{"compound": "orthorhombic Al₈SiCN₄S₂", "space_group": "Amm2", "method": "HSE06", "computed band gap [eV]": 0.00}
{"compound": "tetragonal TaNi₆Cd", "space_group": "P4/mmm", "method": "HSE06", "computed band gap [eV]": 0.00}
{"compound": "monoclinic ordered SnTe₀.₁₂₅S₀.₈₇₅", "space_group": "Cm", "method": "HSE06", "computed band gap [eV]": 1.00}
{"compound": "monoclinic PdNb₂Se₆", "space_group": "C2/m", "system": "(100)-plane biaxial strain: +1.5%, cell clamped out of plane", "method": "r2SCAN+D3(BJ)", "computed band gap [eV]": 0.00}
{"compound": "tetragonal SrHfO3", "space_group": "I4/mcm", "system": "+0.75% uniaxial strain along [110]", "method": "r2SCAN", "computed band gap [eV]": 4.62, "experiment": "unstrained SrHfO3 (cubic perovskite, Pm-3m): band gap 6.1 eV"}
{"compound": "monoclinic Ga₄Te₂SeS", "space_group": "Pm", "system": "uniaxial [010] strain of +2%", "method": "LDA", "remark": "doubtful: the cells may differ in a second way, such as a distortion that only some of them made, so their differences needn't come from the stated change", "computed band gap [eV]": 0.23}
{"compound": "monoclinic NiAgBr₆", "space_group": "C2/m", "method": "HSE06+D3(BJ)", "computed band gap [eV]": 0.00}
{"compound": "orthorhombic Cu₃AsS₃Se", "space_group": "Ama2", "method": "HSE06", "remark": "doubtful", "computed band gap [eV]": 0.38}
{"compound": "RuPd2NiSi4", "space_group": "Pm", "system": "+1% uniaxial strain along [010]", "method": "r2SCAN-L", "computed band gap [eV]": 0.00}
{"compound": "rhombohedral InGa₄PAs₄", "space_group": "R3m", "system": "at a pressure of 4 GPa", "method": "evGW0@PBEsol", "computed band gap [eV]": 1.30}
{"compound": "Mg2ZnHgSSe3", "space_group": "Pm", "system": "at 1 GPa", "method": "HSEsol", "computed band gap [eV]": 1.78}
{"compound": "monoclinic TiSnPt₂S₈", "space_group": "P2/m", "method": "HSE06", "computed band gap [eV]": 0.15}
{"compound": "CdSnO2", "space_group": "Pmm2", "system": "at 4 GPa", "method": "r2SCAN+D3(BJ)", "computed band gap [eV]": 0.62}
{"compound": "trigonal Rb₂NaMnH₆", "space_group": "P-3m1", "method": "HSEsol", "computed band gap [eV]": 2.58}
{"compound": "tetragonal CoNi₂Pd", "space_group": "P4/mmm", "system": "using the CoPt₂Pd cell parameters", "method": "PBEsol+DMFT", "computed band gap [eV]": 0.00}
{"compound": "tetragonal Al₅PtNi₂", "space_group": "I4/mmm", "method": "HSEsol", "computed band gap [eV]": 0.00}